Simulation summary

1. GeH3⁺ + GeH + 2e⁻ fragmentation channel of gas-phase GeH(GeH3) under electron impact: r²SCAN-D4//ωB97X-D3(BJ) (remark: not checked against measurements) thermochemical threshold at 0 K 10.43 eV
2. amorphous TiO2 with 4.1 OH per nm², reaction O-H* + MoCp2H2 → O-MoH2(C5H5)* + CpH (MoCp2H2 = bis(cyclopentadienyl)dihydridomolybdenum), 1.46 nm² cell, gas at 10 Pa: transition-state theory on rev-vdW-DF2//r²SCAN+rVV10 (remark: this method missed its lab check on sticking probabilities; a lower path may exist; one patch of a glass that a learned potential made; with estimated vibrations) log10 of the net turnover frequency in s⁻¹ at 150 °C, neglecting competing reactions -5.1, log10 of the net turnover frequency in s⁻¹ at 250 °C, neglecting competing reactions -4.2, log10 of the net turnover frequency in s⁻¹ at 350 °C, neglecting competing reactions -3.8, log10 of the net turnover frequency in s⁻¹ at 450 °C, neglecting competing reactions -3.5
3. polar orthorhombic Pca2₁ Hf0.5Zr0.5O2 with La on an Hf site paired with a vacant O site at the 180° domain wall on (010), with the tetragonal pattern kept and the polar layers in register, cations ordered in planes that alternate along c, charge +1, defect at (0, 0, 0) and (-0.25, -0.25, 0.25) of the non-polar parent's cell, 3-fold O site, one defect per 53 Å² of wall, wall moving with oxygen staying in its cation tetrahedron: PBEsol on r²SCAN+rVV10 geometries (remark: not checked against measurements) barrier to domain-wall motion in the defect-free reference, same wall area 0.127 eV
4. the reaction SiH4* → SiH3* + H* on Mo(110) precovered with 3.6 Br per nm², 1.12 nm² cell: r²SCAN+rVV10//rev-vdW-DF2 (remark: the same calculation in rev-vdW-DF2 missed its lab check on clean surfaces' barriers; an adsorbed state may be short-lived; it may split as it lands) ETS − EIS, with the adsorbed reactant as initial state 0.06 eV